First-principles data

Compound  System  Functional  Remark  Result
hydroxylated α-cristobalite SiO2(101) (single silanols, 4.9 OH/nm²)  band of the rock of CH3 bonded to Si (mixed with the antisymmetric Si-C stretch of CH3 bonded to Si; the 3rd highest in wavenumber of 3 such; one mode per cell) at the reacting site before the step O-SiMe3* + WF6 → O-WF5* + SiMe3F (earlier: SiMe3(NMe2) binds at O-H and loses NMe2 as HNMe2), 1.6 nm² cell  GGA-PBEsol  not checked against measurements; rough, from few k-points  infrared band strength per cell, summed over the two in-plane axes 12 km/mol
bare (111)-oriented Ir  band of the C-H stretch of CH2 bonded to C and Ir (mixed with the antisymmetric C-H stretch of CH3 bonded to C; the higher in wavenumber of 2 such; one mode per cell) at the reacting site after the step ZnEt* → Zn* + Et* (earlier: ZnEt2 dissociates at its bond to Et), 1.0 nm² cell  rev-vdW-DF2  not checked against measurements; the product may have lower forms  surface-normal component of the infrared intensity per cell 1.1 km/mol
β-Si3N4(0001) functionalized with NH2 at 6.0/nm² and NH at 6.0/nm²  band of the Si-N stretch of NH2 bonded to Hf and Si (one mode per cell) at the reacting site before the step N-Hf(NH2)(NMe2)2* + NH3 → N-Hf(NH2)2(NMe2)* + HNMe2 (earlier: Hf(NMe2)4 binds at N-H and loses NMe2 as HNMe2, then NH3 replaces the grafted group's NMe2 with NH2, releasing HNMe2), 1.5 nm² cell  GGA-PBEsol  not checked against measurements  surface-normal component of the infrared intensity per cell 60 km/mol
otherwise H-covered Si(111)  band of the bend of SiH bonded to two Cl and Si (2 modes per cell) at the reacting site after the step SiHCl3(g) → SiHCl2* + Cl* (at two neighbouring top atoms (bare Si and bare Si)), 1.2 nm² cell  GGA-PBEsol  not checked against measurements; the product may have lower forms; rough, from few k-points  infrared band strength per cell, summed over the two in-plane axes 93 km/mol
cubic (zinc-blende) ZnS(110) with H2S adsorbed two-thirds molecularly and one-third dissociatively as SH and H, at one molecule per surface Zn site  band of the Mo-S stretch of S bonded to Mo and Zn (one mode per cell) at the reacting site after the step S-H* + MoO2Cl2 → S-MoO2Cl* + HCl, 1.2 nm² cell  GGA-PBEsol  not checked against measurements; the product may have lower forms  surface-normal component of the infrared intensity per cell 30 km/mol
hydroxyl-terminated monoclinic HfO2(-111) with 2.3 terminal and 2.3 bridged OH per nm²  band of the bend of CH bonded to two C and Ru (the 2nd highest in wavenumber of 6 such; one mode per cell) at the reacting site after the step O-H* + RuCp2 → O-Ru(C5H5)* + CpH, 1.3 nm² cell  GGA-PBEsol  not checked against measurements; the product may have lower forms  surface-normal component of the infrared intensity per cell 0.2 km/mol
germanium (001) (clean, 2x1 reconstruction)  band of the symmetric Ge-H stretch of GeH3 bonded to Ge (one mode per cell) at the reacting site after the step GeH4(g) → GeH3* + H* (at the two atoms of one dimer (bare Ge and bare Ge)), 2.6 nm² cell  rev-vdW-DF2  not checked against measurements; the product may have lower forms  surface-normal component of the infrared intensity per cell 32 km/mol
bare (110)-oriented Mo  band of the antisymmetric N-H stretch of NH2 bonded to Mo and N (one mode per cell) at the reacting site after the step N2H4 → NHNH2* + H* (N2H4 dissociates at a bond to H), 1.1 nm² cell  GGA-PBEsol  not checked against measurements; the product may have lower forms  surface-normal component of the infrared intensity per cell 0.0 km/mol